Formula & Space group & System & Method & Remark & Result \\
\hline
gaseous IrCp(C2H4) & - & name: (cyclopentadienyl)(ethylene)iridium & binary-encounter-Bethe (BEB) theory on Hartree-Fock orbitals with an ωB97M-V threshold & not checked against measurements; Hartree-Fock's electronic state may differ from DFT's & total electron ionization cross section at 8 eV 0.239 Å²; total electron ionization cross section at 10 eV 0.869 Å²; total electron ionization cross section at 12 eV 2.22 Å²; total electron ionization cross section at 15 eV 4.65 Å²; total electron ionization cross section at 20 eV 9.23 Å²; total electron ionization cross section at 30 eV 15.9 Å² \\
12.5 cat.% Al + 6.25 cat.% Ge co-doped tetragonal HfO$_2$ (P42/nmc) with compensating O vacancies on 3.12% of O sites & - & σ = 0, single SQS configuration, Hf$_{26}$Al$_4$Ge$_2$O$_{62}$ & PBEsol & the same calculation in r2SCAN+rVV10 missed its lab check; the polar phase is strongly distorted; the tetragonal cell is distorted, and is tetragonal only on average & energy referenced to the polar Pca21 structure -70.8 meV per formula unit \\
a-HfO$_2$ (6.7 OH/nm²) & - & reaction Hf(NEtMe)4 → HfC12H32N4(H)* (in which the surface's O-H bond parts, with what it took from the surface in brackets; Hf(NEtMe)4 = tetrakis(ethylmethylamido)hafnium) at a full inhibitor layer of aniline (bound by aniline + OH* → C6H6N* + H2O; 4.2 per nm²), 1.19 nm² of surface per supercell & optB88-vdW//r2SCAN+rVV10 & not checked against measurements; a surface atom is drawn up, over an unknown barrier; an unconfirmed saddle; crowded by its periodic images; one patch of a glass that a learned potential made & reaction barrier from the adsorbed state 1.95 eV \\
Ti at the (11-23)[1-100] symmetric tilt grain boundary in hcp Ru & - & one solute atom per 0.83 nm² & RPBE & the same calculation in r2SCAN missed its lab check & solute binding energy at the most stable site relative to a substitutional site in bulk Ru, negative if bound -0.79 eV \\
α-Al2O3 & R-3c & F on O's site next to a vacancy of Al, charge 0, spin 1, about C1 symmetry, nucleus: F with 3 Al at 1.85 to 2.06 Å, part of the defect, 3.1 Å from the atom with the most spin & HSE06 & in a test radical the isotropic part was over 25% off the all-electron value & smallest-magnitude ¹⁹F HFC tensor principal component -2.28 MHz; ¹⁹F hyperfine A-tensor eigenvalue with the second-largest absolute value -4.21 MHz; largest-magnitude principal value of the ¹⁹F hyperfine tensor 5.99 MHz; core spin-polarization component of the ¹⁹F isotropic HFCC -1.33 MHz \\
Al2O3/SiO2 on Si(001) & - & Si atom (bonded to 1 O at 1.66 Å and 3 Si at 2.33 to 2.45 Å; 0.6 Å into the Si from the Si/SiO2 interface at the channel's upper face) in a stack & r2SCAN ΔSCF on HSE06 geometries & atoms' shifts narrowly missed their lab check; one small model of the interface; the frozen core made Si's shifts 12% too large in test molecules & E$_B$ − ⟨E$_B$⟩ for Si 2p (average taken inside the Si layer) 1.04 eV \\
N vacancy near the interface of Si$_3$N$_4$ on polar Al$_{0.25}$Ga$_{0.75}$N surfaces & - & depth 3.7 Å in a-Si$_3$N$_4$ from interface 2 with the N face (000$\bar{1}$) of Al$_{0.25}$Ga$_{0.75}$N, site with 3 Si neighbours, E$_F$ = E$_V$(Al$_{0.25}$Ga$_{0.75}$N), referenced to isolated N$_2$ molecules & HISS & one site in one model; includes a wider rearrangement of the stack; the carrier is trapped on other atoms nearby; not converged with the cell's size; not checked against measurements & formation energy, charge state 0 1.30 eV \\
substitutional V at the W site in freestanding monolayer 2H-WSe$_2$ under 2% biaxial tensile strain & - & - & HSE06 & a hybrid suits the metal reservoir poorly; not checked against measurements & formation energy of the neutral defect, referenced to bcc V and bcc W -0.29 eV \\
polar orthorhombic (Pca21) Hf$_{0.5}$Zr$_{0.5}$O$_2$ with Ce on 9.38% of the cation sites & - & stress-free, one Zr$_{15}$Hf$_{14}$Ce$_3$O$_{64}$ SQS, monodomain, 1 = long axis, 3 = polarization direction with fluorite as the nonpolar reference & PBEsol & not checked against measurements & d33 piezoelectric coefficient -2.8 pm/V; d31 piezoelectric coefficient -2.0 pm/V; d32 piezoelectric coefficient -2.1 pm/V; d15 piezoelectric coefficient -2.2 pm/V; d24 piezoelectric coefficient 9.2 pm/V; clamped-film piezoelectric coefficient d33,f along c -4.22 pm/V \\
bare Ru(0001) vs. a-SiO$_2$ (4.1 OH/nm²) & - & initial uptake of MoCl5 after the inhibitor acetylacetone (enol) (100 Pa; a layer with a one-molecule gap in each cell wherever it stays), partial pressure of the precursor: 10 Pa & transition-state theory on optB88-vdW//r2SCAN+rVV10 (no better than guessing on published processes) & r2SCAN+rVV10 missed its lab check on sticking probabilities; first steps on ideal surfaces, not a film's selectivity; one patch of a glass that a learned potential made; the slab has a lower form; this approach missed its lab check on selectivity; uptake on Ru(0001) may be too high; uptake on SiO2 may be too low & log10 of the uptake rate ratio of Ru(0001) to SiO$_2$ at 250 °C 0.0; log10 of the uptake rate ratio of Ru(0001) to SiO$_2$ at 400 °C 0.4; log10 of the uptake rate ratio of Ru(0001) to SiO$_2$ at 550 °C 1.0 \\
gadolinium-doped wurtzite AlN (33.3% of cation sites) & - & (0001) film, -2% biaxial strain, Al$_{32}$Gd$_{16}$N$_{48}$ SQS cell, homogeneous polarization switching via the h-BN-like structure & r2SCAN+rVV10 & - & spontaneous polarisation along c, taken as half the switched charge 119.1 μC/cm2; mean anion–cation relative displacement 1.272 Å; effective charge of an anion over its travel -2.91 e \\
gaseous WOI2 & - & - & ωB97M-V//PBE0-D3(BJ) & - & multiplicity of the electronic ground state 3 \\